Simulation summary

Q: What does hybrid DFT (HSE06) give for silver substituting for magnesium in cubic MgLaCuGa [F-43m, no. 216] (substituted fraction x = 1/8)?
A: The electronic DOS in a window of about ±0.4 eV centered on the Fermi energy is 0.340 states/eV per atom.

Q: What does r2SCAN+rVV10 give for a neutral Mo vacancy in Ta3Mo [Fm-3m] (32-atom cell)?
A: The electronic DOS in a window of about ±0.4 eV centered on the Fermi energy is 1.052 states/eV per atom.

Q: What does AM05 give for a neutral In-on-Au antisite (site 2 of 2) in Au4InSb [P2/c] (24-atom cell)?
A: The electronic DOS in a window of about ±0.4 eV centered on the Fermi energy is 0.364 states/eV per atom.

Task: estimate the hybrid DFT (HSE06) result for hexagonal Ca5Ir3O12 [P-62m, no. 189].
Answer: electronic DOS in a window of about ±0.4 eV centered on the Fermi energy 0.304 states/eV per atom

Task: estimate the DFT (r2SCAN) result for a neutral calcium-site vacancy in trigonal CaCuSn [P31m, no. 157] (supercell size: 27 atoms).
Answer: electronic DOS in a window of about ±0.4 eV centered on the Fermi energy 0.452 states/eV per atom

Task: estimate the DFT (r2SCAN) result for orthorhombic Au3Cu4 [Fmmm, no. 69].
Answer: electronic DOS in a window of about ±0.4 eV centered on the Fermi energy 0.270 states/eV per atom

Q: What does DFT (r2SCAN) give for a neutral Nb vacancy (3-fold site) in NbN [P-62m] (36-atom cell)?
A: The electronic DOS in a window of about ±0.4 eV centered on the Fermi energy is 0.220 states/eV per atom.

Task: estimate the BLYP result for a neutral Al interstitial in LaAg2Al3 [P6/mmm] (36-atom cell).
Answer: electronic DOS in a window of about ±0.4 eV centered on the Fermi energy 0.372 states/eV per atom